sixth intermediate in the aqueous cleavage of the Si-N bond of Si(NH2)2(OH)-NHSiH3 (a cluster model of silicon nitride) by HF, 2 further explicit waters, etchant at 1 mol/L, associative path; at this point: adduct; ωB97M-V/SMD//B3LYP-D4; Wiberg bond index of the Si–N bond to the leaving group 0.40; partial charge on the central Si from IAO population analysis 1.80 e; intrinsic atomic orbital (IAO) charge of the departing nitrogen -0.93 e; Wiberg bond index of the newly formed Si–F bond 0.47
third transition state in the aqueous cleavage of the Si-N bond of Si(NH2)2(OH)-N(SiH3)2 (a cluster model of silicon nitride) by two HF, 3 further explicit waters, etchant at 1 mol/L, its parts already together, associative path; at this point: Si-F forms; ωB97M-V/SMD//B3LYP-D4; Wiberg bond index of the Si–N bond to the leaving group 0.69; partial charge on the central Si from IAO population analysis 1.83 e; intrinsic atomic orbital (IAO) charge of the departing nitrogen -1.34 e; WBI of the forming Si–F bond 0.10
third intermediate in the aqueous cleavage of the Si-N bond of Si(NH2)2(OH)-NH2 (a cluster model of silicon nitride) by H3PO4 with H3O⁺, 3 further explicit waters, etchant at 1 mol/L, its parts already together, associative path; at this point: adduct; ωB97M-V/SMD//B3LYP-D4; Wiberg bond index of the Si–N bond to the leaving group 0.47; partial charge on the central Si from IAO population analysis 1.77 e; intrinsic atomic orbital (IAO) charge of the departing nitrogen -0.76 e
third intermediate in the aqueous cleavage of the Si-N bond of Si(NH2)2(OH)-NHSiH3 (a cluster model of silicon nitride) by acid hydrolysis with H3O⁺, 1 further explicit water, etchant at 1 mol/L, associative path; at this point: adduct; ωB97M-V/SMD//B3LYP-D4; Wiberg bond index of the Si–N bond to the leaving group 0.42; partial charge on the central Si from IAO population analysis 1.78 e; intrinsic atomic orbital (IAO) charge of the departing nitrogen -0.93 e
the first transition state in the aqueous cleavage of the Si-N bond of Si(OH)F2-NHSiH3 (a cluster model of silicon nitride) by HO2⁻ (keeping its O-O bond), 3 further explicit waters, etchant at 1 mol/L, associative path; at this point: Si-O forms; ωB97M-V/SMD//B3LYP-D4; Wiberg bond index of the Si–N bond to the leaving group 0.81; partial charge on the central Si from IAO population analysis 1.99 e; intrinsic atomic orbital (IAO) charge of the departing nitrogen -1.22 e; WBI of the forming Si–O bond 0.07
fourth intermediate in the aqueous cleavage of the Si-N bond of Si(CH3)(NH2)2-NHSiH3 (a cluster model of SiCN) by water (helped by NH3), 3 further explicit waters, etchant at 1 mol/L, associative path; at this point: adduct; ωB97M-V/SMD//B3LYP-D4; Wiberg bond index of the Si–N bond to the leaving group 0.39; partial charge on the central Si from IAO population analysis 1.65 e; intrinsic atomic orbital (IAO) charge of the departing nitrogen -0.95 e; Wiberg bond index of the newly formed Si–O bond 0.89
second TS in the neutral hydrolysis of the Si-N linkage of the SiF3-NHSi(NH2)3 silicon nitride cluster in water, 3 further explicit waters, in pure water, associative path; at this point: H transfer; ωB97M-V/SMD//B3LYP-D4; Wiberg bond index of the Si–N bond to the leaving group 0.77; partial charge on the central Si from IAO population analysis 1.97 e; intrinsic atomic orbital (IAO) charge of the departing nitrogen -1.20 e
the third transition state in the aqueous cleavage of the Si-N bond of Si(NH2)(OH)2-NH2 (a cluster model of silicon nitride) by F⁻ with NH4⁺, 3 further explicit waters, etchant at 1 mol/L, its parts already together, associative path; at this point: Si-N breaks; ωB97M-V/SMD//B3LYP-D4; Wiberg bond index of the Si–N bond to the leaving group 0.16; partial charge on the central Si from IAO population analysis 1.90 e; intrinsic atomic orbital (IAO) charge of the departing nitrogen -0.83 e
fifth intermediate in the aqueous cleavage of the Si-N bond of Si(NHSiH3)(NH2)2-NHSiH3 (a cluster model of silicon nitride) by HF2⁻ with NH4⁺, 3 further explicit waters, etchant at 1 mol/L, its parts already together, associative path; at this point: adduct; ωB97M-V/SMD//B3LYP-D4; Wiberg bond index of the Si–N bond to the leaving group 0.43; partial charge on the central Si from IAO population analysis 1.79 e; intrinsic atomic orbital (IAO) charge of the departing nitrogen -0.94 e
TS-4 in the NH3-assisted hydrolysis of silicon nitride in water, modelled as Si-N bond cleavage in the Si(NH2)(OH)2-NHSiH3 cluster, 3 further explicit waters, etchant at 1 mol/L, associative path; at this point: H transfer; ωB97M-V/SMD//B3LYP-D4; Wiberg bond index of the Si–N bond to the leaving group 0.39; partial charge on the central Si from IAO population analysis 1.82 e; intrinsic atomic orbital (IAO) charge of the departing nitrogen -0.92 e